First-principles data

We ran DD-r2SCANH with spin-orbit coupling on In2Mg2S5 (space group P-3m1) and found that its excess of the least direct gap over the band gap by DD-r2SCANH is 0.00 eV.

We ran DD-r2SCANH with spin-orbit coupling on BCsLi2S3 (space group Pnma) and found that its excess of the least direct gap over the band gap by DD-r2SCANH is 0.07 eV.

When Na6O24ScSi6Ta3 (space group P1) is calculated with DD-r2SCANH with spin-orbit coupling, the excess of the least direct gap over the band gap by DD-r2SCANH is 0.00 eV.

We ran DD-r2SCANH with spin-orbit coupling on Sn3WO6 (space group P1) and found that its excess of the least direct gap over the band gap by DD-r2SCANH is 0.02 eV.

When Ge5Li2O13Sr2 (space group P-1) is calculated with DD-r2SCANH with spin-orbit coupling, the excess of the least direct gap over the band gap by DD-r2SCANH is 0.00 eV.

When Cd2HgS3 (space group Cc) is calculated with DD-r2SCANH with spin-orbit coupling, the excess of the least direct gap over the band gap by DD-r2SCANH is 0.00 eV.

When Ba3O7Ti2 (space group I4/mmm) is calculated with DD-r2SCANH with spin-orbit coupling, the excess of the least direct gap over the band gap by DD-r2SCANH is 0.00 eV.

We ran DD-r2SCANH with spin-orbit coupling on ZnBeTe2 (space group I-42d) and found that its excess of the least direct gap over the band gap by DD-r2SCANH is 0.07 eV.

When BO4V (space group I-4) is calculated with DD-r2SCANH, the excess of the least direct gap over the band gap by DD-r2SCANH is 0.00 eV.

When Ca3PbSe4 (space group R-3m) is calculated with DD-r2SCANH with spin-orbit coupling, the excess of the least direct gap over the band gap by DD-r2SCANH is 0.00 eV.

When scheelite-type rubidium perrhenate is calculated with DD-r2SCANH with spin-orbit coupling, the excess of the least direct gap over the band gap by DD-r2SCANH is 0.00 eV.

When AlGeO5Y (space group Pbam) is calculated with DD-r2SCANH with spin-orbit coupling, the excess of the least direct gap over the band gap by DD-r2SCANH is 0.04 eV.